Fe3Se4 (C2/m), spins alternating (010) planes
functional: DFT (PBEsol)
DOS near EF (about ±0.4 eV): 0.930 states/eV per atom
maximum site-projected spin moment: 0.016 Bohr magnetons
ΔE relative to the FM-initialized calculation: -0.12 meV per Fe atom
experiment: Fe3Se4 (monoclinic, pseudo NiAs type, C2/m): ordered moment 2.89 μB (powder, for Fe, 4.2 K, Fe(1) site, 2(c), neutron diffraction)

Ir5NiGe3Si3 (Imm2)
functional: WC
DOS near EF (about ±0.4 eV): 0.379 states/eV per atom

HfZr3Nb2N6 (P3m1)
functional: r²SCAN+SOC
DOS near EF (about ±0.4 eV): 0.363 states/eV per atom

CrAl2N3 (Pmmn)
functional: WC
remark: not the ground state; doubtful
DOS near EF (about ±0.4 eV): 0.327 states/eV per atom
spin polarisation near the Fermi level: 51.86 %

ZnMn2Te4 (Fd-3m)
functional: revPBE
DOS near EF (about ±0.4 eV): 0.448 states/eV per atom
spin polarisation near the Fermi level: 53.08 %
maximum site-projected spin moment: 3.827 Bohr magnetons

Mo2C (Pbcn), at 7.5 GPa
functional: r²SCAN+SOC
DOS near EF (about ±0.4 eV): 0.530 states/eV per atom

Co2P (Pnma), +2.4% biaxial strain in the (100) plane
functional: DFT (PBEsol)
remark: doubtful
DOS near EF (about ±0.4 eV): 0.871 states/eV per atom

Ca2Hg2CSe (P-6)
functional: DFT (PBE)
DOS near EF (about ±0.4 eV): 0.304 states/eV per atom

W2MoReS8 (P3m1)
functional: SCAN
DOS near EF (about ±0.4 eV): 0.232 states/eV per atom

Ti3MoS8 (P-6m2), +0.8% uniaxial strain along [11-20]
functional: GFN1-xTB (tight binding)
DOS near EF (about ±0.4 eV): 0.540 states/eV per atom
E_strained − E_unstrained: 0.460 meV atom⁻¹
stress along the uniaxial loading direction (positive for tension): 0.873 GPa

TiPt3SSe7 (Pm), +0.8% uniaxial strain along [010]
functional: DFT-LDA
DOS near EF (about ±0.4 eV): 0.236 states/eV per atom

Hf3Al3C5 (P63/mmc), +0.5% biaxial strain in the (0001) plane
functional: DFT (PBEsol)
DOS near EF (about ±0.4 eV): 0.084 states/eV per atom
E_strained − E_unstrained: 0.942 meV atom⁻¹
mean biaxial stress (tension positive): 2.541 GPa

RuCo3Si8 (C2/m), at 4.5 GPa
functional: DFT (PBE)
DOS near EF (about ±0.4 eV): 0.409 states/eV per atom

CsRbW4N12 (F-43m), on the lattice of CsRbW4O12
functional: DFT (PBEsol)
DOS near EF (about ±0.4 eV): 0.775 states/eV per atom

Pt5Pd2NiSi8 (Pm), +2.4% uniaxial strain along [010]
functional: r2SCAN meta-GGA
DOS near EF (about ±0.4 eV): 0.256 states/eV per atom

NbO2 (C2/m), -1.2% biaxial strain in the (100) plane
functional: r²SCAN+rVV10
DOS near EF (about ±0.4 eV): 0.261 states/eV per atom

Zr3Si3P8 (P-6)
functional: r²SCAN+SOC
DOS near EF (about ±0.4 eV): 0.288 states/eV per atom

WPtS2Se2 (Imm2)
functional: DFT (PBE)
DOS near EF (about ±0.4 eV): 0.487 states/eV per atom

Ta3VSe10 (Pmm2)
functional: DFT (PBE)
DOS near EF (about ±0.4 eV): 0.537 states/eV per atom
spin polarisation near the Fermi level: 28.26 %
maximum site-projected spin moment: 1.316 Bohr magnetons

Sn3C2Ge (P3m1)
functional: r2SCAN meta-GGA
DOS near EF (about ±0.4 eV): 0.148 states/eV per atom

fcc Ti
functional: r2SCAN meta-GGA
DOS near EF (about ±0.4 eV): 1.539 states/eV per atom

Ti4CoNi3Si4 (Pm), +2% biaxial strain in the (001) plane
functional: DFT-LDA
DOS near EF (about ±0.4 eV): 0.625 states/eV per atom
E_strained − E_unstrained: 10.37 meV atom⁻¹
mean biaxial stress (tension positive): 6.349 GPa

HfNb7C2N6 (Pmm2), -3.6% biaxial strain in the (100) plane, other dimensions held
functional: DFT (PBE)
DOS near EF (about ±0.4 eV): 0.411 states/eV per atom
E_strained − E_unstrained: 77.16 meV atom⁻¹
mean biaxial stress (tension positive): -33.84 GPa

CsW2C6 (Fd-3m)
functional: DFT (PBEsol)
remark: doubtful: the average over energy may be far from the value at the Fermi level itself, and can even change the other way
DOS near EF (about ±0.4 eV): 0.265 states/eV per atom

Hf6ZrC7 (R-3m)
functional: r2SCAN meta-GGA
DOS near EF (about ±0.4 eV): 0.129 states/eV per atom

Ag2Li4BiSb (P4/nmm)
functional: DFT (PBEsol)
DOS near EF (about ±0.4 eV): 0.177 states/eV per atom

Ti2NbAlC2 (P3m1), at 3 GPa
functional: r2SCAN meta-GGA
DOS near EF (about ±0.4 eV): 0.306 states/eV per atom

Si7C4Ge3 (Cm), +3% uniaxial strain along [001]
functional: r2SCAN meta-GGA
DOS near EF (about ±0.4 eV): 0.122 states/eV per atom

B2NAs (P3m1)
functional: rev-vdW-DF2
remark: doubtful
DOS near EF (about ±0.4 eV): 0.198 states/eV per atom

NbZrMo2Si8 (Amm2)
functional: r²SCAN+SOC
DOS near EF (about ±0.4 eV): 0.380 states/eV per atom

Al4N3Sb (P3m1)
functional: r2SCAN meta-GGA
remark: doubtful: the cells may differ in a second way, such as a distortion that only some of them made, so their differences needn't come from the stated change
DOS near EF (about ±0.4 eV): 0.110 states/eV per atom

CdSn5Se6 (Cmm2)
functional: rVV10
DOS near EF (about ±0.4 eV): 0.179 states/eV per atom